monoclinic WCr$_{3}$ (No. 12) | DFT (r2SCAN) | density of states within about 0.4 eV of the Fermi energy 0.666 states/eV per atom
monoclinic Pt$_{2}$NiIrSc$_{2}$ (No. 12) | DFT-PBEsol | V/N 15.8 Å^3/atom
orthorhombic AlGa$_{4}$InP$_{6}$ (No. 25), boron-on-gallium substitution (site 2 of 4), 1 in 8 | DFT-PBEsol | substitution energy E$_{sub}$ 1.11 eV
rhombohedral NbCrCN (No. 160) | DFT-PBEsol | net spin moment 0.45 μB per atom
hexagonal YHBrI (No. 187), neutral missing yttrium atom (site 1 of 2), 32-atom cell | r²SCAN50 | calculated max. energy gap near E$_{F}$ 3.626 eV | net magnetic moment of the simulation cell (spin only) 1 μ_B | largest atomic spin magnetic moment 0.299 μ_B
rhombohedral Hg$_{3}$Cd$_{2}$S$_{2}$Te$_{3}$ (No. 160), (11-20) surface, 6.6 Å film | DFT (r2SCAN) | surface formation energy 0.21 J/m²
alpha-cristobalite silica (No. 92), (001) surface, 7.0 Å film | DFT-PBEsol | surface formation energy 2.06 J/m²; vs experimental value: SiO2 (phase not stated): mean surface energy = 0.307 J/m² (silica)
triclinic VSb$_{2}$Se$_{4}$ (No. 2), molybdenum-on-vanadium substitution (site 1 of 2), 1 in 4 | hybrid DFT (HSE06) (remark: doubtful: it includes the strain energy of another functional's geometry) | substitution energy E$_{sub}$ 3.09 eV
tetragonal ZnBe$_{3}$O$_{4}$ (No. 121), (100) surface, 8.0 Å film | DFT-PBEsol | ionization potential (IP) 6.87 eV
monoclinic Nb$_{4}$AsP$_{3}$ (No. 8), neutral missing niobium atom (site 1 of 8), 32-atom cell | DFT (r2SCAN) | density of states within about 0.4 eV of the Fermi energy 0.435 states/eV per atom
orthorhombic platinum disulfide (No. 61), 2D sheet, 4 layers | r²SCAN+rVV10 | ionization potential (IP) 5.42 eV
orthorhombic RbFr$_{4}$Br$_{5}$ (No. 71), (100) surface, 7.7 Å film | PET-MAD-S 1.6 (machine-learned potential) | surface formation energy 0.16 J/m²
orthorhombic AlGaCu$_{2}$O$_{4}$ (No. 51), neutral fluorine interstitial, 32-atom cell | SCAN+rVV10 | net magnetic moment of the simulation cell (spin only) 1 μ_B | largest atomic spin magnetic moment 0.367 μ_B
LaTaGe, (100) film, about 8 Å thick (on the ordered crystal's own axes), with Y for the outermost La | hybrid DFT (HSE06) | calculated energy gap 0.00 eV
monoclinic CdAuKS$_{2}$ (No. 13), (010) surface, 16.0 Å film | vdW-DF-C09 | calculated energy gap 2.01 eV
scandium aluminate perovskite (No. 62), rhodium-on-scandium substitution, 1 in 8 | hybrid DFT (HSE06) | calculated max. energy gap near E$_{F}$ 4.008 eV | calculated gap between the highest occupied and lowest unoccupied levels 4.008 eV